Calculated properties

crystal & space group & system & functional & remark & result & expt. \\
\hline
Pca2₁ ZrO₂ with 6.25% Sc on cation sites, compensated by vacancies on 1.56% of O sites & - & εxx = εyy = +1% referred to the polar phase's (001) plane, this phase's own lowest-energy orientation, one SQS realization, Zr₃₀Sc₂O₆₃ & DFT-r2SCAN & not checked against measurements & smallest pseudocubic lattice constant 5.049 Å; intermediate pseudocubic lattice parameter 5.121 Å; maximum pseudocubic lattice parameter 5.329 Å & - \\
isolated neutral Co–Tc diatomic system & - & screened-to-unscreened ratio of the internuclear potential, for the lowest state found & scalar-relativistic r2SCAN & not checked against measurements; r2SCAN's free Co atom has a configuration that isn't the lowest in CCSD(T); r2SCAN's free Tc atom has a configuration that isn't the lowest in CCSD(T) & screening function at r = 1.5 Å 0.000455; screening function at r = 1.6 Å 0.000171; screening function at r = 1.8 Å -0.000106; screening function at r = 2 Å -0.000275 & - \\
amorphous mixed oxide of indium, gallium and zinc in the atomic proportions 4:2:3 & - & O atom (bonded to 2 In and 2 Zn; 3.38 Å from the defect) at interstitial H (charge -1; as H on metal; nearest metals In at 1.8 Å, In at 2.1 Å, Zn at 2.5 Å, Ga at 2.5 Å and Zn at 3.2 Å) & DFT-r2SCAN & such values missed their lab check; a learned potential made the glass; usually not the lowest form at this charge & C_Q(¹⁷O) 3.62 MHz; asymmetry parameter of the nuclear quadrupole interaction 0.43 & - \\
GaAs (gallium arsenide) & - & - & r2SCAN + Boltzmann transport (3- and 4-phonon and isotope scattering) & only informally compared with measurements & phononic thermal conductivity kph at 200 K 69.5 W/(m·K); phononic thermal conductivity kph at 300 K 42.6 W/(m·K); phononic thermal conductivity kph at 400 K 30.3 W/(m·K); phononic thermal conductivity kph at 600 K 18.8 W/(m·K) & thermal conductivity 44 W/(m K) (zincblende, 298 K) \\
Al₂La & Fd3̄m & V_Al-V_La divacancy & DFT-PBEsol & the same calculation in r2SCAN missed its lab check on diffusion in compounds & effective formation energy at 300 °C and exact stoichiometry 2.71 eV & - \\
gas-phase reaction e + PH(CF₃) → P(CF₃)⁺ + H + 2e with rearrangement of the fragment ion & - & - & CCSD(T)//ωB97X-D3(BJ) & not checked against measurements & 0 K thermochemical limit for the reaction 11.56 eV & - \\
NiRhP & P-62m & r2SCAN structure & DFT-r2SCAN & - & average carrier speed at the Fermi level 3.39 ×10⁵ m/s & - \\
Re(0001) with 8.6 F/nm² on the terrace & - & etch step *ReF5 + *F → ReF6(g) (the Re is an adatom, and takes F from the terrace), 1.05 nm² surface cell & r2SCAN+rVV10 & not checked against measurements & E_rxn to the adsorbed product state 1.46 eV; reaction energy to the most stable adsorbed product state found 1.36 eV & - \\
the gas-phase oxidative addition Ni(PF3)3 + SiH2Cl2 → NiH(SiHCl2)(PF3)3 & - & - & ωB97X-D3(BJ) & the bond is only partly broken in the product & q(Ni) (Hirshfeld, product) -0.23 e & - \\
gas-phase dissociative electron attachment e⁻ + Si(allyl)(OMe)3 → Si(allyl)(OMe)2⁻ (rearranged) + OCH3 & - & - & PBE0-D3(BJ)//ωB97X-D3(BJ) & not checked against measurements & 0 K thermochemical limit for the reaction 3.68 eV & - \\
Mo(110) (clean surface) & - & MoO2Cl2 adsorbed on a full inhibitor layer of diethyl sulfide (bound by Et2S → C2H5S* + C2H5*; 2.6 per nm²), 1.54 nm² supercell & r2SCAN+rVV10 & not checked against measurements; the inhibitors move aside, over an unknown barrier & adsorption energy of the intact molecule, negative when bound -4.04 eV & - \\
W substituting for one Si atom in the top layer of the Co/Si-terminated CoSi₂(110) surface & - & W moves off-site on relaxation & r2SCAN+rVV10 on rescaled rev-vdW-DF2 geometries & the same calculation in rev-vdW-DF2 missed its lab check on pure metals & energy to replace one silicon atom with tungsten using the elemental solids as reservoirs 1.96 eV; seg. energy (ref. like site at depth 3.8 Å, negative favors this site) 0.80 eV & - \\
amorphous In-Zn oxide (In:Zn = 2:1) & - & O atom (bonded to 4 In; 3.52 Å from the defect) at interstitial H (charge -1; as a hydroxyl; nearest metals In at 2.3 Å, Zn at 2.3 Å, In at 2.4 Å, In at 2.5 Å and In at 2.9 Å) & DFT-r2SCAN & not checked against measurements; a learned potential made the glass; it may ionize in a larger cell; metals trap two of the electrons, and in HSE06 such forms are almost never as stable as charge +1; includes a lasting rearrangement of the glass; without the cell's charged background, about 0.2 eV higher per unit of positive charge; with the core hole its sign may differ & initial-state ΔBE(O 1s) vs. the O mean in the defect-free film -0.04 eV; O 1s binding energy shift without final-state effects, relative to the same atom in the absence of the defect 0.12 eV & - \\
2H-WS2 & P63/mmc & Gd on W's site & DD-RSH-CAM & a charge may not be stable; this method missed its lab check; 4f levels left out & (-3/-2) level relative to the valence band maximum 1.55 eV; (-3/-2) level's depth below the conduction band minimum 0.07 eV & - \\
an isolated pair of neutral Br and Os atoms & - & lowest electronic state found, relative to the separate atoms & scalar-relativistic CCSD(T) & not checked against measurements; lacks spin-orbit coupling, which matters here & interaction potential at an internuclear distance of 1.8 Å 2.100 eV; interaction potential at an internuclear distance of 2 Å -1.509 eV; interaction potential at an internuclear distance of 2.2 Å -2.594 eV & - \\
unsupported 8-cation-layer (011) slab cleaved from ferroelectric o-HfO₂ (Pca21) & - & polar along c, 1 N_O (positive face) and 1 F_O (negative face) per 37 Å² surface cell & LDA on r2SCAN+rVV10 geometries & not checked against measurements & surface formation energy (mean of both faces, relative to the crystal and free HF and NH3 and H2O at 0 K) 1.97 J m-2; energy relative to the bulk monoclinic (P21/c) phase and free HF and NH3 and H2O at 0 K 618.1 meV per cation; ΔE_bulk of the parent phase relative to the m-phase (P21/c) 48.6 meV per cation; vacuum level offset ΔE_vac (positive polar face minus negative polar face) -0.19 eV & - \\
amorphous SiO₂ surface at a coverage of 4.1 OH per nm² & - & surface Si atom (bonded to 3 O, and to F of the adsorbate; 3.6 Å below the adsorbate-free surface's top heavy atom) beside reacted WF6 (split into F5W (on O) and F (on Si)), 0.69 nm⁻² coverage & r2SCAN ΔSCF on r2SCAN+rVV10 geometries & its lab check passed, but had no case like this; one small patch, and a learned potential made the glass; the surface is metastable, as it has a lower form; other products may be lower & Si 2p3/2 BE (vs. E_vac of the adsorbate-free surface, one-point calibration to experiment) 109.21 eV; XPS chemical shift of Si 2p3/2 from the substrate component 0.35 eV; initial-state contribution to the Si 2p3/2 core-level shift relative to the substrate peak 0.12 eV; Si 2p3/2 final-state shift vs. the substrate line 0.23 eV & - \\
gas-phase reaction Cu(NEt2) → CuH + EtN=CHMe & - & - & transition-state theory on ωB97M-V//PBE0-D3(BJ) & not checked against measurements & log10[k∞(200 °C)/s⁻¹] -1.7; log10[k∞(300 °C)/s⁻¹] 0.9; log10[k∞(400 °C)/s⁻¹] 2.8 & - \\
the aqueous equilibrium [RuO3(OH)(H2O)] ⇌ [RuO4]⁻ + H2O + H⁺ & - & - & ωB97M-V/SMD//B3LYP-D4 with no outer waters and a literature proton hydration energy & this method missed its lab check; the method's mean absolute error on like measurements is 4.1 log units & −log Ka at 25 °C -5.2; standard free energy of reaction (ΔG°_r, 25 °C) -29.4 kJ mol⁻¹ & - \\
Ag at the Cu(111)/TiN(111) coincidence interface with Ti-terminated TiN & - & most stable interstitial site, one solute atom per 0.66 nm², matched at 4:3 surface cells, rotated by 30°, TiN strained by -2.4% and -2.4% & DFT-r2SCAN & not checked against measurements; an idealized interface, with no sites tried inside the TiN & solute binding energy relative to a substitutional site in bulk Cu, negative if bound 1.35 eV & - \\
the reaction SiCl4* → SiCl3* + Cl* on Si-terminated tetragonal WSi2(112) & - & - & RPBE//rev-vdW-DF2 & the saddle is mainly another motion than the bond's breaking & transition-state energy relative to the gas-phase reactant 0.99 eV & - \\
4H-silicon carbide & - & As replacing Si, ground-state structure at each charge state q & DFT-HSE06 & not checked against measurements & lowest eigenvalue of the elastic dipole tensor in charge state +1, with the Fermi level at the VBM (positive for lattice expansion) 0.1 eV; intermediate principal value of the force dipole tensor (elastic dipole, positive for dilation of the crystal) in the +1 charge state, EF at the valence band top 4.0 eV; highest principal component of the elastic dipole tensor, P_max (charge state +1, Fermi level at the valence band maximum, positive for expansion of the host) 4.0 eV & - \\
individual Co atom on an uncovered AlN(101̄0) substrate & - & - & rev-vdW-DF2 & the same calculation in r2SCAN+rVV10 missed its lab check on metal adatoms; functionals disagree on its spin & atomic adsorption energy with respect to the isolated atom (negative means binding) -2.809 eV & - \\
Si dangling bond back-bonded to two N and one O near the Si₂N₂O/Si(001) interface & - & 3.4 Å into the amorphous Si2N2O from interface 2, total charge 0, reaction: Si-F + H2O → Si-OH + HF & HISS + transition-state theory with a kT/h prefactor & one path at one site in one model; not checked against measurements & log10 of the ZPE-corrected forward rate constant in s⁻¹ at 125 °C -6.5; log10 of the ZPE-corrected forward rate constant in s⁻¹ at 400 °C 1.7 & - \\
Ge on In's site with added H near the interface of amorphous HfO2 on amorphous In2O3 & - & 3.1 Å into the amorphous In2O3 from interface 1 & DFT-r2SCAN & one site in one model; includes a wider rearrangement of the stack; not checked against measurements & H binding energy relative to interstitial H 4.9 Å into a-In₂O₃, positive if bound, EF at the VBM of a-In₂O₃ -0.29 eV; H binding energy relative to interstitial H 4.9 Å into a-In₂O₃, positive if bound, EF at midgap of a-In₂O₃ -0.29 eV; Eb(H) referenced to H interstitial 4.9 Å inside a-In₂O₃, bound > 0, EF = EC of a-In₂O₃ -0.18 eV & - \\
amorphous In-Ga-Zn oxide (In:Ga:Zn = 3:1:2) & - & In atom (bonded to 5 O; to 6 O without the defect; 2.40 Å from the defect) at an O vacancy (charge +2; the missing O was bonded to 2 In and 1 Ga; nearest metals In at 2.3 Å, In at 2.4 Å, Ga at 2.6 Å, Zn at 3.4 Å and Ga at 3.5 Å) & DFT-r2SCAN & such values missed their lab check, which had only other elements; a learned potential made the glass & C_Q (e²qQ/h) of ¹¹⁵In -176 MHz; asymmetry parameter of the nuclear quadrupole interaction 0.15 & - \\
amorphous InGaZnO4 & - & O atom (bonded to 3 Ga; 2.70 Å from the defect) at interstitial H (charge -1; as a hydroxyl; nearest metals Zn at 2.2 Å, Ga at 2.2 Å, Ga at 2.6 Å, Zn at 2.8 Å and In at 3.1 Å) & DFT-r2SCAN & such values missed their lab check; a learned potential made the glass; metals trap two of the electrons, and in HSE06 such forms are almost never as stable as charge +1; includes a lasting rearrangement of the glass & C_Q(¹⁷O) 5.47 MHz; asymmetry parameter of the nuclear quadrupole interaction 0.35 & - \\
Cp adsorbed on Al/Ni-terminated NiAl(110) & - & - & rev-vdW-DF2 & this method missed its lab check & formation energy with CH₄(g) and H₂(g) as reference states 5.38 eV & - \\
2H-MoSe₂ (space group P63/mmc) doped with 2.0×10²¹ cm⁻³ arsenic occupying 6.25% of the selenium sites & - & bulk layered structure, periodically repeated neutral impurities, r2SCAN+rVV10 lattice of the pure host, spin-orbit coupling not included & LAK on r2SCAN+rVV10 geometries & not checked against measurements & doping-induced shift of the lowest VBM-derived level -0.522 eV; spectral weight carried by the lowest component of the split valence band maximum 16 %; doping-induced shift of the second-lowest VBM-derived level 0.283 eV; weight of the second-lowest split VBM level in the spectral function 80 % & - \\
geversite (platinum diantimonide) & - & - & DFT-r2SCAN & - & unit cell dimension a 6.504 Å & a = 6.43 Å (300 K) \\
CH₃Cl* dissociation to CH₃* + Cl* on the NiSi(111) surface exposing both Ni and Si & - & - & harmonic transition-state theory on r2SCAN+rVV10//rev-vdW-DF2 & the same calculation in rev-vdW-DF2 missed its lab check on barriers & decadic logarithm of the forward rate coefficient in s⁻¹ at 200 °C 9.9; decadic logarithm of the forward rate coefficient in s⁻¹ at 300 °C 10.5; decadic logarithm of the forward rate coefficient in s⁻¹ at 400 °C 10.9; log10 of the reverse rate constant in s⁻¹ at 300 °C, per site at unit coverages -13.2; log10 of the reactive sticking coefficient at 300 °C -0.6 & - \\
gas-phase reaction ZnMe(iPr) → ZnHMe + propene & - & - & ωB97M(2)//PBE0-D3(BJ) & not checked against measurements & molar enthalpy of reaction, Δ_rH_m, at 298 K 84.6 kJ mol⁻¹ & - \\